We ran r2SCAN meta-GGA on Au2LaSi (Cmcm) and found that its electrons per atom (filled shells, La 5d) is 2.3, its band centre from the Fermi level (filled shells, La 5d) is -2.94 eV, its electrons per atom (filled shells, La 4f) is 0.2, its band centre from the Fermi level (filled shells, La 4f) is -2.30 eV, its electrons per atom (filled shells, Au 5d) is 9.5 and its band centre from the Fermi level (filled shells, Au 5d) is -5.01 eV.
When Rh3Nb2Ti (Cmmm) is calculated with r2SCAN meta-GGA, the colour CIELAB (L*) is 80, the colour CIELAB (a*) is 0.00, the colour CIELAB (b*) is 1 and the colour CIELAB (C*) is 1.